Computed values

With HSE, we obtain for Ta(Si) in diamond cubic Si (charge -1, spin 1, about Td symmetry, nucleus: Si with 4 Si at 2.34 to 2.36 Å, 3.89 Å from the atom with the most spin, mean of 12 alike) (remark: the isotropic part lacks core polarization) a smallest-magnitude principal value of the ²⁹Si hyperfine tensor of -25.4 MHz, an intermediate-magnitude principal value of the ²⁹Si hyperfine tensor of -25.4 MHz and a largest-magnitude principal value of the ²⁹Si hyperfine tensor of -27.5 MHz.